Calculated properties

rhombohedral ScAl₂CNO (#166), As_O defect, on 1 of 8 sublattice sites / HSE06 hybrid DFT / calculated largest gap near EF 0.893 eV / calculated energy separation between the highest filled and lowest empty states 0.000 eV
Hf3Pd5 (P4/mmm) / r2SCAN meta-GGA / atomic volume 17 A^3/atom
SrMgH4 (Cmc21), Ba substituting for Sr, 1 in 8 / r2SCAN meta-GGA / substitution energy 0.0 eV
La2Ir4Sn3Ge (P-4m2), neutral Ir interstitial, 30-atom cell / HSE06 hybrid DFT / DOS near EF (about ±0.4 eV) 0.380 states/eV per atom
tetragonal AgCuIn₄ (#123) / SevenNet-l3i5 (machine-learned potential) / elastic stiffness constant C44 9.01 GPa / isotropic Poisson ratio (VRH) 0.410 / speed of sound (longitudinal, polycrystalline) 2.889 km s⁻¹ / speed of sound (shear waves, polycrystal) 1.126 km s⁻¹ / Debye temperature from elastic constants 132.1 K
rhombohedral AgAlSe₂ (#166) / r2SCAN meta-GGA / cell parameter a 3.734 Å / cell parameter along the c axis 22.98 Å
tetragonal SrAl₂Te₄ (#125) / GGA-PBEsol / lowest Γ-point phonon frequency excluding acoustic modes (imaginary reported as negative) 39.51 cm^-1
trigonal PdFeTe₂ (#164), (112̄0)-oriented surface, 8.0 Å thin film / PET-OMat-S (machine-learned potential) / E_surf 0.2 J m-2